DFT results

at 0 K, r²SCAN gives KLiO4Se (Cc) a largest clamped electro-optic coefficient of 2.22 pm/V, a clamped n³r along the optimal direction of 8.2 pm/V and a largest clamped electro-optic figure of merit n³r/ε with ε along the field of 1.56 pm/V.
at 0 K, r²SCAN predicts that AlAuSe4Si (I-4) has a largest clamped electro-optic coefficient of 9.09 pm/V, a clamped n³r along the optimal direction of 167.1 pm/V and a largest clamped electro-optic figure of merit n³r/ε with ε along the field of 12.53 pm/V.